LAK on r2SCAN geometries run on low-density non-crystalline InGaZnO4 (mass density 5.53 g/cm³), Ga atom (neighbours O at 1.83, 1.84 and 1.86 Å; nearest metal In at 2.94 Å; 1.67 Å from the defect) with the most spin in its sphere at an O vacancy (charge +1; the missing O was bonded to 2 In, 1 Ga and 1 Zn; nearest metals Ga at 1.7 Å, Zn at 2.0 Å, In at 2.5 Å, In at 2.9 Å and Ga at 3.2 Å) (remark: not checked against measurements; a learned potential made the glass; the isotropic part lacks core polarization; this form is never the stable one in HSE06) finished: A_iso(⁶⁹Ga) = 1378 MHz, ⁶⁹Ga hyperfine tensor principal component with the smallest absolute value = 1316 MHz, gallium-69 principal hyperfine parameter A of intermediate magnitude = 1319 MHz, ⁶⁹Ga hyperfine coupling Azz (largest-magnitude principal value) = 1501 MHz
DFT-r2SCAN run on In-Ga-Zn oxide (amorphous, 1:2:1 metal atomic ratio), Ga atom (neighbours O at 1.80, 1.85 and 1.86 Å; nearest metal Zn at 2.81 Å; 1.59 Å from the defect) with the most spin in its sphere at an O vacancy holding one H (charge 0; as H on metal; the missing O was bonded to 2 Ga and 1 Zn; nearest metals Ga at 1.6 Å, Zn at 2.1 Å, Ga at 2.3 Å, Ga at 3.1 Å and Zn at 3.1 Å) (remark: not checked against measurements; a learned potential made the glass; this method's Ga and In couplings were 30 to 70% too small in two measured radicals; the isotropic part lacks core polarization; this form is never the stable one in HSE06) finished: A_iso(⁶⁹Ga) = 1445 MHz, ⁶⁹Ga hyperfine tensor principal component with the smallest absolute value = 1372 MHz, gallium-69 principal hyperfine parameter A of intermediate magnitude = 1375 MHz, ⁶⁹Ga hyperfine coupling Azz (largest-magnitude principal value) = 1588 MHz
HSE06 on r2SCAN geometries run on Ga2O3 in the amorphous phase, Ga atom (neighbours O at 1.87, 1.90, 1.92, 1.93 and 2.25 Å; nearest metal Ga at 3.01 Å; 3.04 Å from the defect) at interstitial H (charge 0; as H on metal; nearest metals Ga at 1.8 Å, Ga at 2.5 Å, Ga at 2.5 Å, Ga at 2.8 Å and Ga at 3.0 Å) (remark: a learned potential made the glass; this method's Ga and In couplings were 30 to 70% too small in two measured radicals; the isotropic part lacks core polarization; this form is never the stable one in HSE06) finished: A_iso(⁶⁹Ga) = -11.2 MHz, ⁶⁹Ga hyperfine tensor principal component with the smallest absolute value = -10.7 MHz, gallium-69 principal hyperfine parameter A of intermediate magnitude = -11.4 MHz, ⁶⁹Ga hyperfine coupling Azz (largest-magnitude principal value) = -11.5 MHz
LAK on r2SCAN geometries run on In-Ga-Zn oxide (amorphous, 1:4:1 metal atomic ratio), Ga atom (neighbours O at 1.86, 1.91, 1.92, 1.94 and 1.98 Å; nearest metal Zn at 2.74 Å; 4.76 Å from the defect) at an O vacancy holding one H (charge 0; as H on metal; the missing O was bonded to 1 In and 3 Ga; nearest metals Ga at 1.8 Å, Ga at 2.0 Å, Ga at 2.4 Å, In at 2.5 Å and Ga at 3.3 Å) (remark: not checked against measurements; a learned potential made the glass; the isotropic part lacks core polarization; this form is never the stable one in HSE06) finished: A_iso(⁶⁹Ga) = 46.1 MHz, ⁶⁹Ga hyperfine tensor principal component with the smallest absolute value = 43.0 MHz, gallium-69 principal hyperfine parameter A of intermediate magnitude = 43.4 MHz, ⁶⁹Ga hyperfine coupling Azz (largest-magnitude principal value) = 52.0 MHz